First-principles data

We ran transition-state theory on rev-vdW-DF2//r2SCAN+rVV10 on the reaction SiH2(g) + Cl* → SiH2Cl* (insertion in a surface bond) at a surface Ge atom next to Ge on Cl/Si(001)-(2×1) (2.36 nm² cell) (remark: not checked against measurements; a lower path may exist) and found that its common logarithm of the rate constant in s⁻¹ for the adsorbed reactant to cross the barrier at 400 °C is 12.1, its common logarithm of the rate constant in s⁻¹ for the adsorbed reactant to cross the barrier at 600 °C is 12.2, its common logarithm of the rate constant in s⁻¹ for the adsorbed reactant to cross the barrier at 800 °C is 12.2 and its common logarithm of the rate constant in s⁻¹ for the adsorbed reactant to cross the barrier at 1000 °C is 12.3.